First-principles data

1. one Li atom on suspended single-layer 1H-WSe2 with two vertically aligned Se vacancies, one per face: RPBE on r2SCAN+rVV10 geometries (remark: not checked against measurements; the path crosses beside the opening) barrier to pass through the sheet from where it lands 3.47 eV